First-principles data

RPBE//rev-vdW-DF2 gives CH$_{3}$CH$_{2}$CH$_{2}$CH$_{2}$* → CH$_{3}$CH$_{2}$CH$_{2}$CH* + H* on Ru(10$\bar{1}$5) (remark: not checked against measurements) a ΔE$_{rxn}$ (species adsorbed separately) of -0.05 eV. r²SCAN+rVV10 predicts that the reaction O-H* + Ru(tmm)(CO)3 → O-Ru(CO)3(tmm·H)* (Ru(tmm)(CO)3 = tricarbonyl(trimethylenemethane)ruthenium) at a full inhibitor layer of (3-aminopropyl)triethoxysilane (bound by APTES + H* → SiC7H18NO2* + C2H6O; 1.4 per nm²), less one molecule per cell, on amorphous SiO2 with 4.1 OH per nm² (1.45 nm² cell) (remark: not checked against measurements; one patch of a glass that a learned potential made; the slab has a lower form) has a reaction energy before product desorption, relative to the separated reactants of -0.87 eV. RPBE//rev-vdW-DF2 predicts that the reaction N2H4* → 2 NH2* on Mo(111) (remark: not checked against measurements) has a ΔE$_{rxn}$ (species adsorbed separately) of -2.84 eV. RPBE//rev-vdW-DF2 gives the reaction NbCp(CO)4* → Nb(CO)4* + (Cp)* on Si-terminated NbSi2(10-12) (remark: this method puts whole depositions too far uphill; the surface itself rearranges) a ΔE$_{rxn}$ (species adsorbed separately) of -0.73 eV. r²SCAN+rVV10//rev-vdW-DF2 predicts that the reaction Rh(cod)(Cp)* + O* → Rh(cod)* + cyclo[CH(O)CHCHCHCH]* on Rh(111) (cod: 1,5-cyclooctadiene) (remark: this method puts whole depositions too far uphill; the slab's lower magnetic state isn't used) has a ΔE$_{rxn}$ (species adsorbed separately) of -1.09 eV. r²SCAN+rVV10 predicts that the reaction RuO4 → RuO4* (between the inhibitors) at a full inhibitor layer of butylamine (bound by BuNH2 → C4H10N* + ½ H2; 6.1 per nm²) on Cu (111), bare (supercell area of 1.48 nm²) (remark: not checked against measurements) has a reaction energy before product desorption, relative to the separated reactants of -2.57 eV. rev-vdW-DF2//r²SCAN+rVV10 gives the reaction O-[C4H12NSi]* + HfCp2Me2 → O-Hf(C5H5)2Me* + [C4H12NSi]Me (HfCp2Me2 = bis(cyclopentadienyl)dimethylhafnium) at a full inhibitor layer of bis(dimethylamino)dimethylsilane (bound by SiMe2(NMe2)2 + H* → SiC4H12N* + C2H7N; 1.7 per nm²) on amorphous HfO$_{2}$ surface with an OH density of 6.7 nm⁻² (supercell area of 1.19 nm²) (remark: not checked against measurements; one patch of a glass that a learned potential made) a reaction energy before product desorption, relative to the separated reactants of -0.69 eV and a ΔE, separated reactants → separated products of 0.27 eV.